Relaxed structures from a DFT study of Mn on Al's site at the As core of the 30° Shockley partial in AlAs (F-43m)

They can include metastable forms and reference structures, such as a clean host or a free molecule. Learned potentials proposed many of the starting structures, and made any amorphous part.

The defect in the dipole's cell (Al287As288Mn, charge -3, net moment 5 μB), relaxed in r2SCAN:
576
Lattice="21.4726 -19.6914 0.9582 20.3661 19.6914 -0.876 0 0 16.0645" pbc="T T T"
As 12.509 9.407 -0.38
Al 14.844 10.221 -0.256
Al 28.775 10.25 -0.309
As 17.217 6.137 -0.212
As 24.19 6.136 -0.177
Al 19.538 6.951 -0.176
Al 26.501 6.955 -0.23
As 19.515 9.408 -0.186
As 26.471 9.406 -0.231
Al 21.836 10.228 -0.179
As 14.872 12.687 -0.228
Al 24.158 13.509 -0.165
Al 24.259 3.68 -0.122
As 21.839 12.682 -0.139
Al 17.205 13.505 -0.15
As 17.263 15.964 -0.058
As 24.181 15.956 -0.084
Al 19.596 16.802 -0.031
Al 13.008 -2.916 0.241
Al 26.903 -2.862 0.22
As 29.34 -6.953 0.381
Al 10.757 -6.315 0.448
As 10.786 -3.92 0.443
As 31.689 -3.597 0.369
Al 31.669 -6.085 0.472
As 8.407 -7.008 0.604
Al 6.123 -2.874 0.721
Al 34.045 -2.82 0.829
As 6.211 -0.456 0.966
Al 3.981 0.4 0.993
As 41.225 -0.426 1.081
Al 38.946 0.411 1.139
As 34.208 -0.376 1.23
As 4.255 2.865 1.235
Al 6.643 3.628 1.357
As 6.659 6.119 1.391
Al 34.543 3.75 1.484
As 34.586 6.197 1.524
As 32.234 3.022 1.637
Al 9.002 6.916 1.553
Al 11.344 10.26 1.604
As 9.637 -0.629 1.674
As 11.439 2.794 1.667
As 13.708 6.131 1.702
Al 29.956 7.012 1.659
As 29.943 9.451 1.678
Al 13.747 3.66 1.771
Al 27.722 3.686 1.828
As 20.712 6.137 1.839
As 27.663 6.144 1.772
Al 16.033 6.947 1.783
Al 23.028 6.956 1.831
As 16.022 9.412 1.764
As 23 9.411 1.825
Al 18.349 10.227 1.82
Al 25.317 10.236 1.786
As 25.316 12.686 1.823
As 30.078 -0.428 1.918
As 18.465 2.864 1.88
As 25.42 2.86 1.892
Al 20.776 3.68 1.896
As 18.364 12.687 1.859
Al 20.689 13.512 1.879
Al 23.057 16.811 1.947
As 16.343 -0.419 2.045
As 23.258 -0.42 2.04
Al 11.814 0.345 1.962
Al 18.625 0.408 2.026
Al 25.56 0.404 2.004
As 20.732 15.969 1.966
As 18.747 -16.816 2.215
Al 21.069 -15.989 2.184
Al 21.139 -6.149 2.249
As 21.082 -3.691 2.178
Al 16.443 -2.874 2.183
Al 23.396 -2.875 2.18
As 21.141 -13.525 2.254
Al 16.529 -12.689 2.313
Al 23.471 -12.71 2.268
As 16.533 -10.235 2.336
As 23.491 -10.245 2.286
Al 18.846 -9.421 2.288
Al 25.822 -9.436 2.334
As 18.825 -6.964 2.267
As 25.811 -6.971 2.297
Al 14.19 -6.167 2.326
As 14.158 -3.716 2.261
As 28.096 -3.689 2.268
Al 30.418 -2.831 2.305
Al 32.21 0.67 2.304
Al 28.139 -6.15 2.365
Al 9.605 -2.987 2.378
As 30.496 -10.285 2.464
Al 11.908 -9.473 2.452
As 11.907 -7.047 2.462
As 32.838 -6.948 2.511
Al 7.259 -6.156 2.628
Al 35.182 -6.161 2.728
As 7.269 -3.718 2.699
As 35.235 -3.699 2.819
Al 37.591 -2.888 2.919
As 2.788 -0.419 2.976
Mn 7.646 0.298 3.023
Al 0.522 0.417 3.031
As 37.804 -0.434 3.132
Al 35.508 0.37 3.227
As 7.85 2.831 3.354
As 35.66 2.852 3.451
Al 10.179 3.598 3.614
As 10.199 6.094 3.584
Al 33.432 7.013 3.551
As 12.519 9.427 3.636
Al 31.143 3.832 3.678
As 31.103 6.264 3.667
Al 12.515 6.948 3.687
Al 28.783 10.261 3.7
As 14.957 2.86 3.816
As 28.888 2.863 3.825
As 17.217 6.138 3.806
As 24.193 6.139 3.839
Al 19.539 6.951 3.841
Al 26.503 6.967 3.784
As 19.518 9.41 3.83
As 26.475 9.419 3.783
Al 14.851 10.237 3.761
Al 21.839 10.231 3.837
As 14.872 12.704 3.791
Al 24.165 13.519 3.843
As 21.946 2.86 3.916
Al 17.272 3.677 3.87
Al 24.252 3.681 3.892
As 21.846 12.686 3.875
Al 17.207 13.514 3.871
As 24.201 15.967 3.921
As 26.692 -0.42 4.044
Al 15.141 0.403 4.021
Al 22.079 0.403 4.033
Al 28.993 0.386 3.963
As 17.26 15.973 3.969
Al 19.597 16.807 3.992
As 12.87 -0.434 4.065
As 19.779 -0.415 4.054
As 22.215 -16.811 4.182
Al 17.597 -15.997 4.239
Al 24.565 -15.998 4.198
As 17.599 -3.689 4.206
As 24.577 -3.696 4.21
Al 12.971 -2.886 4.25
Al 19.903 -2.871 4.173
Al 26.897 -2.868 4.245
As 17.67 -13.531 4.305
As 24.63 -13.528 4.273
Al 19.987 -12.709 4.27
Al 26.976 -12.729 4.345
As 20.004 -10.246 4.292
Al 22.326 -9.43 4.291
As 15.348 -6.964 4.339
As 22.31 -6.969 4.265
Al 24.633 -6.155 4.29
Al 17.655 -6.144 4.274
As 26.998 -10.252 4.352
Al 15.371 -9.415 4.353
Al 29.333 -9.434 4.45
As 29.344 -6.951 4.396
As 10.706 -3.761 4.425
As 31.702 -3.59 4.381
As 13.064 -10.236 4.459
Al 10.729 -6.19 4.452
Al 31.673 -6.082 4.486
As 8.411 -6.992 4.609
Al 34.08 -2.853 4.833
Al 6.141 -2.833 4.755
Al 32.276 0.67 4.892
As 6.163 -0.409 4.952
Al 3.944 0.418 5.003
As 41.212 -0.42 5.121
Al 38.919 0.408 5.18
As 4.255 2.88 5.239
As 34.408 -0.445 5.268
Al 6.647 3.658 5.307
As 6.66 6.139 5.409
Al 34.566 3.755 5.48
As 34.596 6.201 5.532
Al 9.007 6.923 5.56
Al 11.346 10.263 5.622
As 9.418 -0.543 5.725
As 11.428 2.813 5.678
As 32.277 3.001 5.656
As 13.706 6.134 5.719
Al 29.952 7.035 5.691
As 29.938 9.476 5.702
Al 13.737 3.662 5.794
Al 27.714 3.696 5.817
As 27.662 6.156 5.785
Al 16.032 6.949 5.801
Al 23.027 6.955 5.847
As 16.025 9.413 5.779
As 23 9.411 5.841
Al 18.352 10.229 5.836
Al 25.316 10.236 5.803
As 25.311 12.686 5.837
As 18.458 2.863 5.9
As 25.413 2.864 5.904
Al 20.772 3.677 5.915
As 20.711 6.135 5.856
As 18.372 12.688 5.873
Al 20.698 13.515 5.892
As 30.273 -0.363 5.961
Al 11.604 0.354 6.03
Al 18.589 0.406 6.042
Al 25.529 0.406 6.029
As 20.751 15.972 5.979
Al 23.08 16.816 5.953
As 16.288 -0.41 6.067
As 23.235 -0.423 6.057
As 18.74 -16.819 6.233
Al 21.065 -15.991 6.198
As 21.078 -3.693 6.193
Al 16.413 -2.865 6.201
Al 23.39 -2.877 6.197
As 21.142 -13.527 6.27
Al 16.536 -12.685 6.325
Al 23.473 -12.711 6.281
As 16.536 -10.231 6.349
As 23.496 -10.244 6.301
Al 18.849 -9.419 6.303
Al 25.826 -9.429 6.346
As 18.824 -6.963 6.281
As 25.822 -6.962 6.311
Al 14.17 -6.139 6.346
Al 21.138 -6.15 6.265
As 14.117 -3.688 6.281
As 28.123 -3.668 6.281
Al 30.45 -2.795 6.318
Al 28.152 -6.136 6.38
Al 9.537 -2.842 6.419
As 30.498 -10.28 6.482
Al 11.889 -9.407 6.47
As 11.864 -6.958 6.48
As 32.836 -6.945 6.529
Al 7.257 -6.17 6.637
As 7.265 -3.742 6.705
Al 35.179 -6.159 6.755
As 35.224 -3.697 6.861
Al 37.578 -2.88 6.945
Al 7.499 0.361 6.886
As 2.817 -0.414 7.012
Al 0.545 0.419 7.061
As 37.755 -0.421 7.185
Al 35.46 0.433 7.309
As 7.8 2.816 7.339
As 35.66 2.891 7.476
Al 10.17 3.577 7.621
As 10.177 6.076 7.602
Al 33.429 7.008 7.553
Al 31.12 3.767 7.667
As 31.113 6.215 7.668
Al 12.503 6.931 7.704
As 12.513 9.415 7.654
Al 28.78 10.278 7.722
As 14.945 2.858 7.836
As 28.853 2.887 7.83
As 17.214 6.136 7.824
Al 26.503 6.966 7.802
As 19.519 9.412 7.847
As 26.476 9.422 7.801
Al 14.848 10.226 7.777
As 14.876 12.692 7.806
Al 29.025 0.437 7.912
As 21.949 2.86 7.933
Al 17.264 3.674 7.889
Al 24.257 3.683 7.91
As 24.192 6.14 7.856
Al 19.536 6.952 7.858
Al 21.842 10.235 7.853
As 21.853 12.694 7.892
Al 17.211 13.508 7.883
Al 24.175 13.526 7.862
As 24.217 15.981 7.943
As 26.726 -0.411 8.028
Al 22.071 0.403 8.049
As 17.272 15.967 7.976
Al 19.609 16.803 8.003
As 12.772 -0.417 8.107
As 19.771 -0.417 8.058
Al 15.073 0.401 8.053
As 22.221 -16.808 8.195
Al 24.567 -15.992 8.2
As 17.591 -3.691 8.212
As 24.585 -3.692 8.221
Al 19.896 -2.873 8.185
Al 17.606 -15.989 8.26
As 17.673 -13.526 8.32
As 24.631 -13.524 8.291
Al 19.991 -12.707 8.286
As 20.009 -10.245 8.306
Al 22.33 -9.429 8.306
As 15.342 -6.965 8.343
As 22.314 -6.968 8.278
Al 24.637 -6.152 8.304
Al 17.65 -6.146 8.284
Al 12.93 -2.864 8.284
Al 26.907 -2.862 8.252
Al 26.971 -12.715 8.356
As 26.996 -10.243 8.369
Al 15.368 -9.417 8.362
As 29.342 -6.951 8.414
As 31.69 -3.598 8.402
As 13.056 -10.234 8.452
Al 29.333 -9.432 8.466
Al 10.694 -6.102 8.493
Al 31.67 -6.084 8.505
As 10.63 -3.647 8.489
As 8.402 -6.975 8.633
Al 6.179 -2.873 8.754
Al 34.045 -2.821 8.862
As 6.351 -0.418 8.93
Al 4.057 0.41 8.999
As 41.235 -0.426 9.132
Al 38.953 0.411 9.182
As 34.204 -0.376 9.263
As 4.251 2.876 9.251
Al 6.615 3.669 9.322
As 6.657 6.145 9.414
Al 34.544 3.749 9.51
As 34.588 6.196 9.541
Al 9.005 6.923 9.581
Al 11.345 10.259 9.639
As 11.4 2.793 9.697
As 32.234 3.023 9.667
As 13.696 6.12 9.738
Al 29.957 7.022 9.688
As 29.941 9.463 9.706
Al 13.723 3.645 9.812
As 27.666 6.15 9.802
Al 16.024 6.941 9.818
As 16.02 9.408 9.797
Al 25.316 10.238 9.819
As 30.076 -0.429 9.948
As 18.457 2.861 9.914
As 25.421 2.862 9.922
Al 20.77 3.677 9.929
Al 27.723 3.69 9.858
As 20.71 6.135 9.872
Al 23.026 6.956 9.864
As 23 9.412 9.857
Al 18.349 10.227 9.852
As 18.37 12.689 9.891
As 25.313 12.689 9.859
Al 20.698 13.516 9.91
Al 18.591 0.403 10.045
Al 25.561 0.405 10.03
As 20.752 15.974 9.998
Al 23.084 16.814 9.976
As 16.295 -0.418 10.06
As 23.26 -0.421 10.059
Al 11.586 0.347 10.143
As 18.752 -16.816 10.249
Al 21.075 -15.99 10.215
As 21.082 -3.693 10.2
Al 16.412 -2.872 10.209
Al 23.396 -2.876 10.208
As 21.144 -13.526 10.287
Al 16.531 -12.69 10.339
Al 23.472 -12.711 10.299
As 23.493 -10.246 10.32
Al 18.848 -9.422 10.315
As 18.826 -6.966 10.289
As 25.812 -6.97 10.33
Al 21.14 -6.15 10.276
As 14.117 -3.7 10.283
As 28.097 -3.69 10.301
Al 30.419 -2.831 10.337
Al 32.206 0.671 10.335
As 16.535 -10.236 10.357
Al 25.822 -9.433 10.366
Al 28.141 -6.15 10.398
Al 14.172 -6.148 10.354
As 30.496 -10.281 10.499
Al 11.89 -9.416 10.466
As 11.866 -6.969 10.468
As 32.839 -6.948 10.545
Al 9.561 -2.847 10.611
Al 7.259 -6.167 10.666
As 7.271 -3.731 10.745
Al 35.182 -6.162 10.761
As 35.236 -3.7 10.851
Al 37.592 -2.889 10.95
As 2.868 -0.412 10.999
Al 7.486 0.398 10.981
Al 0.573 0.413 11.063
As 37.798 -0.434 11.164
As 9.65 -0.53 11.253
Al 35.504 0.371 11.258
As 7.768 2.853 11.349
As 35.66 2.853 11.479
Al 10.153 3.566 11.641
As 10.172 6.068 11.622
Al 33.432 7.007 11.562
Al 31.142 3.831 11.707
As 31.103 6.262 11.693
Al 12.498 6.924 11.723
As 12.511 9.409 11.671
Al 28.783 10.25 11.735
As 17.213 6.133 11.839
Al 26.503 6.964 11.815
As 26.473 9.415 11.816
Al 14.843 10.227 11.794
As 14.869 12.696 11.823
As 14.952 2.843 11.851
As 21.949 2.858 11.945
As 28.887 2.863 11.855
Al 17.266 3.672 11.904
Al 24.254 3.68 11.922
As 24.193 6.137 11.869
Al 19.535 6.949 11.874
As 19.517 9.409 11.862
Al 21.839 10.231 11.87
As 21.847 12.689 11.909
Al 17.205 13.51 11.901
Al 24.169 13.518 11.883
Al 28.991 0.385 11.992
As 17.261 15.97 11.998
As 24.205 15.973 11.968
Al 19.599 16.806 12.019
As 12.899 -0.448 12.142
As 19.792 -0.418 12.055
As 26.689 -0.42 12.072
Al 15.167 0.387 12.086
Al 22.088 0.402 12.05
As 22.224 -16.813 12.213
Al 24.568 -15.999 12.227
As 17.603 -3.696 12.215
As 24.576 -3.697 12.239
Al 19.905 -2.873 12.194
Al 17.599 -15.997 12.27
As 17.669 -13.531 12.334
As 24.631 -13.53 12.307
Al 19.987 -12.709 12.301
As 20.004 -10.246 12.322
Al 22.326 -9.431 12.323
As 15.352 -6.974 12.348
As 22.309 -6.969 12.295
Al 24.632 -6.155 12.322
Al 17.657 -6.149 12.293
Al 12.977 -2.896 12.315
Al 26.896 -2.868 12.275
Al 26.972 -12.725 12.376
As 26.997 -10.25 12.386
As 13.065 -10.243 12.448
Al 15.374 -9.423 12.372
As 29.343 -6.951 12.43
As 31.701 -3.591 12.413
Al 29.333 -9.434 12.485
Al 10.735 -6.214 12.529
Al 31.673 -6.083 12.519
As 8.412 -7.004 12.648
As 10.713 -3.79 12.551
Al 6.16 -2.875 12.783
Al 34.079 -2.853 12.864
Al 32.271 0.671 12.923
As 6.28 -0.416 12.963
Al 4.007 0.41 13.048
As 41.22 -0.42 13.132
Al 38.924 0.41 13.202
As 34.403 -0.444 13.299
As 4.243 2.874 13.28
Al 6.609 3.663 13.363
As 6.655 6.138 13.44
Al 34.565 3.755 13.507
As 34.593 6.201 13.553
Al 9.003 6.917 13.602
As 11.387 2.755 13.71
As 32.275 3.001 13.687
Al 29.95 7.02 13.722
As 29.94 9.456 13.733
Al 11.342 10.258 13.654
Al 13.72 3.62 13.824
Al 27.713 3.69 13.848
As 13.689 6.101 13.753
As 27.659 6.147 13.816
Al 16.018 6.932 13.832
As 16.015 9.399 13.81
Al 25.312 10.224 13.836
As 18.47 2.862 13.927
As 25.412 2.861 13.935
Al 20.78 3.679 13.944
As 20.712 6.136 13.887
Al 23.028 6.952 13.878
As 22.995 9.406 13.873
Al 18.344 10.22 13.867
As 18.365 12.681 13.904
As 25.302 12.671 13.876
Al 20.69 13.509 13.925
As 30.268 -0.363 13.993
As 20.738 15.967 14.01
Al 23.064 16.81 13.995
As 16.388 -0.428 14.075
As 23.235 -0.423 14.083
Al 11.608 0.303 14.114
Al 18.657 0.408 14.061
Al 25.528 0.403 14.059
Al 21.07 -15.992 14.233
As 21.078 -3.693 14.218
Al 16.451 -2.883 14.226
Al 23.39 -2.877 14.226
As 18.743 -16.817 14.265
As 21.141 -13.527 14.302
Al 23.472 -12.713 14.317
As 23.494 -10.246 14.335
Al 18.847 -9.42 14.332
As 18.823 -6.964 14.307
As 25.819 -6.964 14.345
Al 21.137 -6.15 14.294
As 14.168 -3.732 14.299
As 28.12 -3.668 14.314
Al 30.448 -2.795 14.35
Al 16.534 -12.687 14.354
As 16.534 -10.234 14.375
Al 25.825 -9.432 14.383
Al 14.198 -6.179 14.371
Al 28.149 -6.136 14.413
As 30.494 -10.286 14.516
Al 11.91 -9.485 14.483
As 11.916 -7.063 14.485
As 32.834 -6.949 14.561
Al 9.57 -3.042 14.615
Al 7.251 -6.206 14.676
Al 35.177 -6.162 14.786
As 7.244 -3.776 14.759
As 35.222 -3.699 14.891
Al 37.576 -2.88 14.973
As 2.815 -0.419 15.022
Al 0.543 0.417 15.071
Al 7.344 0.37 15.064
As 9.559 -0.648 15.208
As 37.753 -0.42 15.206
Al 35.458 0.436 15.337
As 7.775 2.816 15.379
As 35.657 2.896 15.508
As 10.172 6.056 15.638
Al 33.435 6.984 15.588
Al 10.168 3.551 15.668
Al 31.118 3.76 15.7
As 31.112 6.207 15.702
Al 12.497 6.921 15.736
Al 29.022 0.434 15.946
As 14.966 2.851 15.861
As 28.85 2.883 15.863
Al 17.278 3.678 15.915
As 21.952 2.859 15.965
As 12.994 -0.463 16.06
As 19.796 -0.418 16.098
As 26.721 -0.412 16.062
Al 15.23 0.399 16.055
Al 22.088 0.403 16.086
As 22.22 -16.811 16.231
As 17.612 -3.698 16.247
Al 19.912 -2.873 16.219
Al 17.604 -15.987 16.291
Al 24.568 -15.999 16.259
As 24.629 -13.53 16.325
Al 19.988 -12.705 16.318
As 20.004 -10.242 16.339
Al 22.326 -9.428 16.339
As 22.31 -6.966 16.311
Al 17.661 -6.152 16.319
Al 24.634 -6.152 16.337
As 24.581 -3.691 16.254
As 17.669 -13.523 16.353
Al 26.972 -12.728 16.403
As 26.995 -10.253 16.403
Al 15.373 -9.432 16.396
As 15.357 -6.982 16.38
As 13.068 -10.267 16.487
Al 29.33 -9.434 16.5
